Calculations on an O atom (bonded to 2 In and 1 Ga; 2.94 Å from the defect) at an O vacancy (charge 0; the missing O was bonded to 1 In and 2 Ga; nearest metals Ga at 1.2 Å, In at 2.2 Å, Ga at 2.6 Å, Ga at 2.8 Å and Ga at 3.5 Å) in a-InGaO (In:Ga = 1:2) with DFT (r2SCAN) (remark: such values missed their lab check; a learned potential made the glass; the sign means little, as η is near 1) yield a ¹⁷O quadrupole coupling constant (C_Q) of -4.89 MHz and a η (EFG) of 0.91.
Calculations on an O atom (bonded to 2 In and 2 Zn; 3.72 Å from the defect) at interstitial H (charge -1; as a hydroxyl; nearest metals Zn at 2.2 Å, Zn at 2.4 Å, Ga at 2.4 Å, Zn at 2.7 Å and Zn at 2.8 Å) in amorphous In-Ga-Zn oxide (In:Ga:Zn = 1:3:6) with DFT (r2SCAN) (remark: such values missed their lab check; a learned potential made the glass; metals trap two of the electrons, and in HSE06 such forms are almost never as stable as charge +1; includes a lasting rearrangement of the glass) yield a ¹⁷O quadrupole coupling constant (C_Q) of 1.22 MHz and a η (EFG) of 0.55.
Calculations on an O atom (neighbours Ga at 1.86 Å (which has 4 O), Ga at 1.89 Å (4 O), Ga at 1.95 Å (3 O); 3.18 Å from the defect) at an O vacancy (charge 0; the missing O was bonded to 2 Ga and 1 Zn; nearest metals Zn at 1.6 Å, Ga at 1.7 Å, Ga at 2.4 Å, Ga at 3.1 Å and Ga at 3.2 Å) in a-GaZnO (Ga:Zn = 2:1) with HSE06 on r2SCAN geometries (remark: such values missed their lab check; a learned potential made the glass) yield a ¹⁷O quadrupole coupling constant (C_Q) of 5.38 MHz and a η (EFG) of 0.24.
Calculations on an O atom (bonded to 1 Ga and 3 Zn; 3.65 Å from the defect) at an O vacancy holding one H (charge +1; as H on metal; the missing O was bonded to 1 Ga and 2 Zn; nearest metals Ga at 1.7 Å, Zn at 1.9 Å, Zn at 2.1 Å, Ga at 3.2 Å and Zn at 3.2 Å) in a-GaZnO (Ga:Zn = 1:5) with DFT (r2SCAN) (remark: such values missed their lab check; a learned potential made the glass) yield a ¹⁷O quadrupole coupling constant (C_Q) of 2.87 MHz and a η (EFG) of 0.86.
Calculations on an O atom (neighbours Ga at 1.84 Å (which has 4 O), In at 2.05 Å (6 O), In at 2.10 Å (5 O); 3.77 Å from the defect) at interstitial H (charge -1; as H on metal; nearest metals Zn at 1.9 Å, Ga at 2.0 Å, In at 2.1 Å, In at 3.1 Å and In at 3.1 Å) in In-Ga-Zn oxide (amorphous, 10:1:1 metal atomic ratio) with DFT (r2SCAN) (remark: such values missed their lab check; a learned potential made the glass; usually not the lowest form at this charge) yield a ¹⁷O quadrupole coupling constant (C_Q) of 4.43 MHz and a η (EFG) of 0.38.
Calculations on an O atom (bonded to 3 In and 1 Ga at 1.87 to 2.26 Å) in a-InGaO (In:Ga = 2:1) (defect-free, quenched sample 6) with r2SCAN with semicore states (remark: such values missed their lab check; a learned potential made the glass) yield a ¹⁷O quadrupole coupling constant (C_Q) of 1.63 MHz.
With HSE06 on r2SCAN geometries, we obtain for an O atom (bonded to 2 Ga and 1 Zn; 2.98 Å from the defect) at two interstitial H from a split H2 (charge 0; as one H on metal and a hydroxyl; the metals nearest to either H are In at 1.7 Å, Zn at 2.5 Å, Ga at 2.6 Å, In at 2.6 Å and Ga at 3.0 Å) in In-Ga-Zn oxide (amorphous, 2:1:1 metal atomic ratio) (remark: such values missed their lab check; a learned potential made the glass; the structure isn't a minimum in HSE06) a ¹⁷O quadrupole coupling constant (C_Q) of 4.45 MHz.
Calculations on an O atom (bonded to 4 In at 2.11 to 2.28 Å) in In-Ga-Zn oxide (amorphous, 5:1:3 metal atomic ratio) (defect-free, quenched sample 5) with LAK on r2SCAN geometries (remark: such values missed their lab check; a learned potential made the glass) yield a ¹⁷O quadrupole coupling constant (C_Q) of 1.86 MHz.
With LAK on r2SCAN geometries, we obtain for an O atom (bonded to 1 In and 2 Ga; 1.75 Å from the defect) at an O vacancy (charge +2; the missing O was bonded to 3 Ga; nearest metals Ga at 1.6 Å, Ga at 2.4 Å, Ga at 3.1 Å, In at 3.3 Å and Ga at 3.6 Å) in amorphous In-Ga oxide (In:Ga = 1:5) (remark: such values missed their lab check; a learned potential made the glass; includes a lasting rearrangement of the glass) a ¹⁷O quadrupole coupling constant (C_Q) of 4.97 MHz.
With LAK on r2SCAN geometries, we obtain for an O atom (bonded to 3 In and 1 Zn at 2.10 to 2.28 Å) in amorphous In-Zn oxide (In:Zn = 5:1) (defect-free, quenched sample 7) (remark: such values missed their lab check; a learned potential made the glass) a ¹⁷O quadrupole coupling constant (C_Q) of 1.35 MHz.
With HSE06 on r2SCAN geometries, we obtain for an O atom (bonded to 1 In, 1 Ga and 2 Zn; 2.93 Å from the defect) at interstitial H (charge -1; as a hydroxyl; nearest metals Ga at 2.4 Å, Zn at 2.4 Å, In at 2.7 Å, Ga at 3.0 Å and Ga at 3.0 Å) in amorphous In-Ga-Zn oxide (In:Ga:Zn = 1:3:2) (remark: such values missed their lab check; a learned potential made the glass; metals trap two of the electrons, and in HSE06 such forms are almost never as stable as charge +1) a ¹⁷O quadrupole coupling constant (C_Q) of 3.88 MHz.
With LAK on r2SCAN geometries, we obtain for an O atom (bonded to 3 In and 1 Zn; 2.61 Å from the defect) at an O vacancy holding one H (charge -1; as H on metal; the missing O was bonded to 2 In and 1 Ga; nearest metals In at 1.9 Å, In at 2.1 Å, Ga at 2.4 Å, Ga at 3.3 Å and Ga at 3.4 Å) in In-Ga-Zn oxide (amorphous, 3:2:1 metal atomic ratio) (remark: such values missed their lab check; a learned potential made the glass; it may ionize in a larger cell; metals trap two of the electrons, and in HSE06 such forms are almost never as stable as charge +1) a ¹⁷O quadrupole coupling constant (C_Q) of 1.71 MHz.
Calculations on an O atom (bonded to 1 In and 2 Zn at 1.91 to 2.10 Å) in a-InZnO (In:Zn = 2:1) (defect-free, quenched sample 5) with r2SCAN with semicore states (remark: such values missed their lab check; a learned potential made the glass) yield a ¹⁷O quadrupole coupling constant (C_Q) of 3.95 MHz.
Calculations on an O atom (neighbours Ga at 1.88 Å (which has 4 O), Ga at 1.90 Å (3 O), Zn at 2.03 Å (4 O), Ga at 2.21 Å (5 O); 2.71 Å from the defect) at interstitial H (charge -1; as H on metal; nearest metals Ga at 1.5 Å, Ga at 2.7 Å, Ga at 2.8 Å, Ga at 3.2 Å and Zn at 3.4 Å) in a-GaZnO (Ga:Zn = 5:1) with LAK on r2SCAN geometries (remark: such values missed their lab check; a learned potential made the glass; usually not the lowest form at this charge) yield a ¹⁷O quadrupole coupling constant (C_Q) of -2.42 MHz and a η (EFG) of 0.87.
Calculations on an O atom (bonded to 4 In; 3.88 Å from the defect) at interstitial H (charge +1; as a hydroxyl; nearest metals In at 2.5 Å, In at 2.6 Å, In at 2.7 Å, In at 2.8 Å and In at 2.9 Å) in amorphous form of In2O3 with LAK on r2SCAN geometries (remark: such values missed their lab check; a learned potential made the glass) yield a ¹⁷O quadrupole coupling constant (C_Q) of 2.34 MHz.
Calculations on an O atom (bonded to 2 In and 2 Zn; 3.69 Å from the defect) at an O vacancy holding two H (charge +2; as one H on metal and a hydroxyl; the missing O was bonded to 1 In, 1 Ga and 2 Zn; nearest metals Zn at 2.0 Å, Zn at 2.0 Å, In at 2.2 Å, Ga at 2.4 Å and Zn at 3.4 Å) in In-Ga-Zn oxide (amorphous, 1:1:2 metal atomic ratio) with LAK on r2SCAN geometries (remark: such values missed their lab check; a learned potential made the glass) yield a ¹⁷O quadrupole coupling constant (C_Q) of -3.86 MHz.